According to PBEsol ΔSCF on r2SCAN+rVV10 geometries, a surface O atom (bonded to H and Ga, and to Ru of the adsorbate; donating an H bond to O; 0.4 Å below the adsorbate-free surface's top heavy atom) beside intact adsorbed RuO4 on OH-terminated amorphous InGaZnO₄ (6.9 OH nm⁻²) (θ = 0.86 nm⁻²) (remark: its lab check passed, but had no case like this; one small patch, and a learned potential made the glass; the surface is metastable, as it has a lower form; less sure, as electrons probably drifted into a level that the hole pulls down) has a core-level O 1s binding energy (from the vacuum level of the adsorbate-free surface, calibrated to one measured line) of 536.16 eV and a core-level O 1s binding-energy shift (relative to the substrate's own line) of 1.51 eV.

According to HSE06+rVV10 on r2SCAN+rVV10 geometries, Ca/1H-WS₂ monolayer with one upper-face S monovacancy (one Ca atom, no substrate) (remark: not checked against measurements; assumes that the spin changes freely) has a barrier to pass through the sheet from where it lands (from above) of 8.72 eV and a barrier to pass through the sheet from where it lands (from below) of 7.18 eV.

According to r2SCAN-D4//ωB97X-D3(BJ), dissociative electron attachment to gas-phase BiH yielding H⁻ and Bi (remark: not checked against measurements) has a thermochemical threshold energy at 0 K of 1.54 eV.

At the r2SCAN (VASP) level, interstitial hydrogen at a coherent (111) twin boundary in aluminum [Fm3̄m] (ΔE = E(site) − E(most stable bulk site)) (remark: not checked against measurements) shows a site energy (0.5 Å from the fault's middle, beside 3 Al) of -0.021 eV, a site energy (1.7 Å from the fault's middle, beside 4 Al) of 0.010 eV, a site energy (2.9 Å from the fault's middle, beside 4 Al) of -0.018 eV, a site energy (4.0 Å from the fault's middle, beside 4 Al) of -0.009 eV and a site energy (8.1 Å from the fault's middle, beside 6 Al) of 0.105 eV.